Computed values

When BiZrO4 in P-1 is calculated with DFT (r2SCAN), the electronic permittivity by r2SCAN is 5.70. We ran DFT (r2SCAN) on Ag2CdSiSeS3 in Cm and found that its electronic permittivity by r2SCAN is 6.16.